{"formula": "reaction CuCl* + Si(CH3)3* → Cu* + SiCl(CH3)3* on Cu(111)", "xc": "RPBE//rev-vdW-DF2", "remark": "the path's real top is probably higher; only an estimate, as no saddle converged", "transition-state energy relative to the separately adsorbed reactants [eV]": 1.98}
{"formula": "the reaction Rh(EtCp)(cod)* + H* → Rh(cod)* + EtCpH* on Rh(211)", "case": "EtCpH: 1-ethylcyclopentadiene, cod: 1,5-cyclooctadiene", "xc": "r2SCAN+rVV10//rev-vdW-DF2", "remark": "the same calculation in rev-vdW-DF2 missed its lab check; an adsorbate's ring lies on the surface, and has nearly left its metal; the saddle is only one stage's, and another may be higher; a lower path, on which other bonds change too, may exist; the barrier may be far too high, as the path may not begin at the reactant's lowest pose; DFT didn't follow the whole path; the slab's lower magnetic state isn't used", "transition-state energy relative to the separately adsorbed reactants [eV]": 1.16}
{"formula": "the reaction Al(CH3)3Cl* + ZrCpCl2* → Zr(CH3)CpCl2* + Al(CH3)2Cl* on Al-terminated D023-ZrAl3(110)", "xc": "optB88-vdW//rev-vdW-DF2", "remark": "the same calculation in rev-vdW-DF2 missed its lab check", "transition-state energy relative to the separately adsorbed reactants [eV]": 1.00}
{"formula": "elementary step cyclo[C(CH(CH3)2)CHCHC(CH3)(O)CHCH]* + O* -> cyclo[C(C(CH3)2)CHCHC(CH3)(O)CHCH]* + OH* on the Ru(10-11) surface", "xc": "RPBE//rev-vdW-DF2", "remark": "a lower path, on which other bonds change too, may exist; only an estimate, as no saddle converged", "transition-state energy relative to the separately adsorbed reactants [eV]": 1.77}
{"formula": "reaction TiCp2* + H* → Ti(Cp)* + CpH* on Si-terminated C49-TiSi2(021) (axes a < c < b)", "xc": "rev-vdW-DF2", "remark": "this method missed its lab check; the surface itself rearranges; the saddle is only one stage's, and another may be higher; DFT didn't follow the whole path", "transition-state energy relative to the separately adsorbed reactants [eV]": 1.02}
{"formula": "reaction IrCp(CO)2* + O* → Ir(cyclo[CCHCHCHCH])(CO)2* + OH* on Ir(100)", "xc": "r2SCAN+rVV10//rev-vdW-DF2", "remark": "the same calculation in rev-vdW-DF2 missed its lab check; an adsorbate's ring lies on the surface, and has nearly left its metal", "transition-state energy relative to the separately adsorbed reactants [eV]": 1.35}
{"formula": "reaction Hf(N(CH3)2)4(NH)* + H* → Hf(N(CH3)2)3(NH)* + HN(CH3)2* on Hf/N-terminated HfN(100)", "xc": "rev-vdW-DF2", "remark": "this method missed its lab check; a much lower path may exist", "transition-state energy relative to the separately adsorbed reactants [eV]": 1.91}
{"formula": "reaction H2* + Cl* → HCl* + H* on Si-terminated NiSi2(111) precovered with 9.5 Cl per nm²", "case": "in-plane cell area 1.15 nm²", "xc": "RPBE//rev-vdW-DF2", "remark": "the surface itself rearranges; the barrier may be too high, as the path starts above the reactants' lowest state; the layer rearranges into a higher form than its reference, and a lower one may exist; DFT didn't follow the whole path", "transition-state energy relative to the separately adsorbed reactants [eV]": 2.19, "reverse activation energy relative to the separately adsorbed products [eV]": 2.72}